Calculated properties

KCN (Pmmn)
functional: r2SCAN0
remark: in the model cell's axes, which needn't be the real crystal's
C11: 28.1 GPa
C12: 3.9 GPa
C13: 20.2 GPa
C33: 40.1 GPa
C44: 3.1 GPa
C66: 4.8 GPa